Computed values

TaNbWRu3 intermetallic (Pm) by DFT (PBEsol) => density of states within about 0.2 eV of the Fermi energy 0.475 states/eV per atom, Hill-averaged shear modulus G_H 99.76 GPa, aggregate Young's modulus Y (VRH) 267.6 GPa, Drude plasma energy ħω_p averaged over directions 3.536 eV, orientation-averaged ρλ product 17.56 10⁻¹⁶ Ω m², ν_VRH 0.341
beta-nickel monoaluminide, applied [001]–[110] shear of +6.75% by r²SCAN+rVV10 => density of states within about 0.2 eV of the Fermi energy 0.398 states/eV per atom, mean Fermi speed 7.316 10⁵ m/s, ΔE vs. the undeformed cell 23.86 meV per atom, shear stress 9.525 GPa
yttrium zirconium nitride Y2ZrN3 (P-3m1), under 4 GPa pressure by HSE12s => density of states within about 0.2 eV of the Fermi energy 0.162 states/eV per atom
W2Nb intermetallic (Cmcm), +2.4% (100) biaxial strain by hybrid DFT (HSE06) => density of states within about 0.2 eV of the Fermi energy 0.387 states/eV per atom, ΔE vs. the undeformed cell 28.77 meV per atom, average in-plane normal stress (+ tensile, − compressive) 11.51 GPa